{"compound": "SrNb3Br9", "space_group": "P-1", "method": "r²SCAN", "volume per atom [Å3/atom]": 31.2}
{"compound": "Gd2MgGeO6", "space_group": "P21/c", "method": "r²SCAN", "modulus of rigidity [GPa]": 96, "Young's modulus [GPa]": 244}
{"compound": "CaYNi4", "space_group": "R-3m", "method": "r²SCAN", "heat of formation [eV per atom]": -0.25}
{"compound": "Mg9In2N8", "space_group": "C2", "method": "r²SCAN", "net magnetization [μB/atom]": 0.00}
{"compound": "TlBi11O6F24", "space_group": "P1", "method": "r2SCAN+rVV10", "net magnetization [μB/atom]": 0.00}
{"compound": "Re2B3", "space_group": "P6_3/mmc", "method": "r²SCAN", "heat of formation [eV per atom]": -0.41}
{"compound": "CaMn(BO3)2", "space_group": "R-3c", "method": "HSE", "calculated band-gap energy [eV]": 3.87}
{"compound": "SrHfN2", "space_group": "P4/nmm", "method": "HSE06 with spin-orbit coupling where it matters, averaged at 300 K, over all directions", "HSE06 mean hole effective mass mh* [m_0]": 0.71}
{"compound": "CoNi2PtSi8", "space_group": "P4/mmm", "system": "(212) facet, nonmagnetic calculation", "method": "r²SCAN", "surface energy σ [J/m^2]": 1.33}
{"compound": "LaAg3Al4O12", "space_group": "Im-3", "method": "r²SCAN", "modulus of rigidity [GPa]": 135, "Young's modulus [GPa]": 335}
{"compound": "PmTa26C27", "space_group": "P-3m1", "method": "r²SCAN", "heat of formation [eV per atom]": -0.65}
{"compound": "ZrGeO4", "space_group": "I4_1/a", "method": "GGA-PBEsol", "crystallographic density Dx [g/cm3]": 6.06, "energy above the lowest-energy combination of other phases [meV per atom]": -8}
{"compound": "V5Mn4Fe2", "space_group": "R-3m", "method": "r²SCAN", "calculated band-gap energy [eV]": 0.00}
{"compound": "Na2H4TeO6", "space_group": "C2/m", "system": "scheme: MBD-FI, parts: layers", "method": "HSE06+MBD-FI (on r2SCAN+rVV10's structures)", "remark": "unreliable with an alkali metal", "HSE06 exfoliation energy per unit area with many-body dispersion (MBD-FI) [meV Å⁻²]": 53.8}
{"compound": "CoTe3", "space_group": "Im-3", "method": "r2SCAN+rVV10", "site magnetic moment (max.) [μB]": 1.51, "μ0M [T]": 0.17, "magnitude of the spin polarisation P at the Fermi energy [%]": 99, "energy of the lowest non-ferromagnetic order relative to the ferromagnetic state [meV per magnetic atom]": 52}
{"compound": "Cd(OH)F", "space_group": "P2_12_12_1", "system": "(010) facet, against: Si", "method": "r²SCAN", "remark": "edges about 1.0 eV higher on a face of like energy", "E_vac − E_VBM (semilocal DFT) [eV]": 7.34, "electron affinity χ from a semilocal functional [eV]": 4.74}
{"compound": "Y2Pd", "space_group": "Pnma", "system": "(112) surface", "method": "r²SCAN", "surface energy σ [J/m^2]": 1.12}
{"compound": "CaLaN3", "space_group": "Cmcm", "method": "r²SCAN", "heat of formation [eV per atom]": -0.97}
{"compound": "Sr2SbAs3O12", "space_group": "P-31m", "system": "gap: HSE06, wavelength: 589, thickness: 500", "method": "r²SCAN", "calculated Kane parameter Ep for the transition across the lowest direct bandgap [eV]": 0.00}
{"compound": "ScTiNiSi2", "space_group": "C2/m", "method": "r²SCAN", "volume per atom [Å3/atom]": 14.9}
{"compound": "ReOs3Ir3", "space_group": "P63/m", "system": "element: H", "method": "r²SCAN", "mean hydrogen binding energy at interstitial sites [eV]": -0.59, "relative volume change on filling with hydrogen [%]": 29.8}
{"compound": "Sr7ZnIr16O48", "space_group": "Cm", "method": "r²SCAN", "modulus of rigidity [GPa]": 36, "Young's modulus [GPa]": 95}
{"compound": "CrAl2C2", "space_group": "C2", "system": "(210) surface", "method": "r²SCAN", "surface energy σ [J/m^2]": 1.67}
{"compound": "Al3NbO4(PO4)2", "space_group": "C2", "method": "r²SCAN", "electronic dielectric permittivity εel (r2SCAN meta-GGA)": 2.49}
{"compound": "TaNbHg", "space_group": "P4/nmm", "method": "r²SCAN", "heat of formation [eV per atom]": 0.16}
{"compound": "Cs3Sc8Zr4O8N8", "space_group": "R-3m", "method": "r2SCAN+rVV10", "net magnetization [μB/atom]": 0.00}
{"compound": "SmPd2Pb", "space_group": "P63/mmc", "method": "r²SCAN", "heat of formation [eV per atom]": -0.74}
{"compound": "Cu2HfI6", "space_group": "P21/c", "method": "r2SCAN+D4", "compression modulus [GPa]": 12}
{"compound": "Ca12Te4O25", "space_group": "P1", "method": "HSE", "calculated band-gap energy [eV]": 4.64}
{"compound": "LiRuAlSi", "space_group": "F-43m", "method": "r²SCAN", "net magnetization [μB/atom]": 0.00}
{"compound": "AgI", "space_group": "C2/c", "system": "(100) facet", "method": "r2SCAN+rVV10", "ionization energy [eV]": 5.20}
{"compound": "NaMg4Nb4WRu2", "space_group": "P4/mmm", "method": "r²SCAN", "compression modulus [GPa]": 72}